r2SCAN meta-GGA run on Ba2SiSb4 [C2/m] finished: bulk modulus = 27 GPa